{"compound": "PdSbTe", "space_group": "P213", "system": "(001) surface, 6.6 Å film", "method": "optB86b-vdW", "remark": "doubtful: it includes the strain energy of another functional's geometry", "surface energy σ [J/m^2]": 0.70}
{"compound": "Ga2AlAsSb2(11-20) surface", "space_group": "P3m1", "system": "4.3 Å thick", "method": "revPBE", "remark": "doubtful: it includes the strain energy of another functional's geometry", "surface energy σ [J/m^2]": 0.34}
{"compound": "CaF2-type NiSi2(111) surface", "system": "9.4 Å thick", "method": "LDA", "remark": "doubtful: it includes the strain energy of another functional's geometry", "surface energy σ [J/m^2]": 1.28}
{"compound": "MgZn3O4", "space_group": "R3m", "system": "(11-20) surface, 6.4 Å film", "method": "PBE+D3(BJ)", "remark": "doubtful: it includes the strain energy of another functional's geometry", "surface energy σ [J/m^2]": 1.35}
{"compound": "TiW4(010) surface", "space_group": "Fmmm", "system": "4.5 Å thick", "method": "PBE", "remark": "doubtful: it includes the strain energy of another functional's geometry", "surface energy σ [J/m^2]": 3.02}
{"compound": "PdAu(11-20) surface", "space_group": "R-3m", "system": "8.6 Å thick", "method": "PBE", "surface energy σ [J/m^2]": 1.28}
{"compound": "In5PAs4(100) surface", "space_group": "I-4m2", "system": "6.4 Å thick", "method": "PBEsol", "surface energy σ [J/m^2]": 0.61}
{"compound": "WMo3N2(100) surface", "space_group": "Imm2", "system": "6.3 Å thick", "method": "PET-MAD-S 1.6 (machine-learned potential)", "surface energy σ [J/m^2]": 2.18}
{"compound": "AlAs(110) surface", "system": "8.1 Å thick", "method": "PW91", "remark": "doubtful: it includes the strain energy of another functional's geometry", "surface energy σ [J/m^2]": 0.71}
{"compound": "rock-salt CaTe(110) surface", "system": "8.9 Å thick", "method": "PET-OMat-S (machine-learned potential)", "surface energy σ [J/m^2]": 0.57}
{"compound": "InGaSb2(11-20) surface", "space_group": "P3m1", "system": "6.7 Å thick", "method": "SevenNet-l3i5 (machine-learned potential)", "surface energy σ [J/m^2]": 0.30}
{"compound": "VRh2Sn(100) surface", "space_group": "I4/mmm", "system": "4.0 Å thick", "method": "r²SCAN", "remark": "doubtful: it includes the strain energy of another functional's geometry", "surface energy σ [J/m^2]": 1.83}
{"compound": "Ni2GaAl2", "space_group": "P3m1", "system": "(11-20) surface, 6.0 Å film", "method": "LDA", "surface energy σ [J/m^2]": 1.90}
{"compound": "Li2PtSb", "space_group": "F-43m", "system": "(110) surface, 6.7 Å film", "method": "PBE", "surface energy σ [J/m^2]": 0.72}
{"compound": "rock-salt InN(110) surface", "space_group": "Fm-3m", "system": "8.3 Å thick", "method": "LDA", "remark": "doubtful: it includes the strain energy of another functional's geometry", "surface energy σ [J/m^2]": 1.79}
{"compound": "MgZnO2(11-20) surface", "space_group": "P3m1", "system": "4.9 Å thick", "method": "PBE", "remark": "doubtful: it includes the strain energy of another functional's geometry", "surface energy σ [J/m^2]": 1.16}
{"compound": "InAlN2(11-20) surface", "space_group": "P3m1", "system": "5.0 Å thick", "method": "PET-MAD-S 1.6+D3(BJ) (machine-learned potential)", "surface energy σ [J/m^2]": 1.91}
{"compound": "C49 TiSi2(001) surface", "system": "5.3 Å thick", "method": "PBE", "remark": "doubtful: it includes the strain energy of another functional's geometry", "surface energy σ [J/m^2]": 1.68}
{"compound": "InAlSb2(11-20) surface", "space_group": "P3m1", "system": "6.7 Å thick", "method": "SevenNet-l3i5 (machine-learned potential)", "surface energy σ [J/m^2]": 0.34}
{"compound": "AgCoO2(11-20) surface", "space_group": "R-3m", "system": "8.5 Å thick", "method": "r²SCAN", "remark": "doubtful: it includes the strain energy of another functional's geometry", "surface energy σ [J/m^2]": 1.66}
{"compound": "TiAgAl2(110) surface", "space_group": "P4/mmm", "system": "6.1 Å thick", "method": "PBEsol", "surface energy σ [J/m^2]": 1.56}
{"compound": "alumotantite (AlTaO4)", "system": "(010)-oriented surface, 5.6 Å thick", "method": "SevenNet-0 (machine-learned potential)", "surface energy σ [J/m^2]": 0.72}
{"compound": "TiO2(010) surface", "space_group": "Pnma", "system": "3.8 Å thick", "method": "PBE", "surface energy σ [J/m^2]": 0.30, "lab value": "TiO2 (rutile, P42/mnm): mean surface energy 2.2 J/m² (calorimetry)"}
{"compound": "Rh(111) surface", "system": "11.1 Å thick", "method": "PBEsol", "remark": "doubtful: it includes the strain energy of another functional's geometry", "surface energy σ [J/m^2]": 2.44}
{"compound": "Zn2PI(11-20) surface", "space_group": "P3m1", "system": "8.1 Å thick", "method": "PET-OMAD-S (machine-learned potential)", "surface energy σ [J/m^2]": 0.31}
{"compound": "ZrTiGe2(010) surface", "space_group": "Amm2", "system": "7.7 Å thick", "method": "LDA", "surface energy σ [J/m^2]": 1.83}
{"compound": "orthorhombic NiGe(001) surface", "system": "5.7 Å thick", "method": "RPBE", "remark": "doubtful: it includes the strain energy of another functional's geometry", "surface energy σ [J/m^2]": 1.35}
{"compound": "HfW(110) surface", "space_group": "Pm-3m", "system": "7.0 Å thick", "method": "PBEsol", "surface energy σ [J/m^2]": 2.39}
{"compound": "GaBN2(11-20) surface", "space_group": "P3m1", "system": "5.7 Å thick", "method": "vdW-DF-cx", "remark": "doubtful: it includes the strain energy of another functional's geometry", "surface energy σ [J/m^2]": 0.77}
{"compound": "CsCNS(100) surface", "space_group": "Pnma", "system": "4.0 Å thick", "method": "revTPSS", "remark": "doubtful: it includes the strain energy of another functional's geometry", "surface energy σ [J/m^2]": 0.06}
{"compound": "In2PSb(11-20) surface", "space_group": "R3m", "system": "8.9 Å thick", "method": "revPBE+D3(BJ)", "remark": "doubtful: it includes the strain energy of another functional's geometry", "surface energy σ [J/m^2]": 0.61}
{"compound": "orthorhombic-I HfO2(001) surface", "space_group": "Pbca", "system": "15.1 Å thick", "method": "vdW-DF-C09", "remark": "doubtful: it includes the strain energy of another functional's geometry", "surface energy σ [J/m^2]": 2.11}